Simulation summary

Q: What does r2SCAN give for wurtzite GaN with Mg on 8.33% of the cation sites and Si on 8.33% of the cation sites ((0001) film at +2% biaxial strain, one quasi-random Ga40Mg4Si4N48 cell) (remark: not checked against measurements)?
A: The static relative permittivity εr normal to c at constant strain is 10.41 and the ε33^S (static) is 10.92.

Task: estimate the LDA result for Ge-doped wurtzite Zn₀.₆₇Mg₀.₃₃O with Ge on 4.17% of cation sites and charge-compensating vacancies on 4.17% of cation sites (relaxed lattice parameters and positions (zero stress), one Zn₂₈Mg₁₆Ge₂O₄₈ SQS, no configurational averaging) (remark: not checked against measurements).
Answer: static relative permittivity εr normal to c at constant strain 7.78 and ε33^S (static) 9.11

Q: What does HSE06 give for manganese-doped wurtzite ZnO (33.3% of cation sites) (relaxed lattice parameters and positions (zero stress), one Zn₃₂Mn₁₆O₄₈ SQS, no configurational averaging) (remark: not checked against measurements; an electronic state is unsure)?
A: The static relative permittivity εr normal to c at constant strain is 8.45 and the ε33^S (static) is 9.40.

Task: estimate the HSE06 result for wurtzite GaN with As on 4.17% of the anion sites (stress-free, Ga48N46As2 cell) (remark: not checked against measurements).
Answer: static relative permittivity εr normal to c at constant strain 9.69 and ε33^S (static) 11.04

Task: estimate the HSE06 result for Ga-doped wurtzite Zn₀.₆₇Mg₀.₃₃O with Ga on 8.33% of cation sites and charge-compensating vacancies on 4.17% of cation sites (relaxed lattice parameters and positions (zero stress), one Zn₂₆Mg₁₆Ga₄O₄₈ SQS, no configurational averaging) (remark: not checked against measurements).
Answer: static relative permittivity εr normal to c at constant strain 7.18 and ε33^S (static) 8.69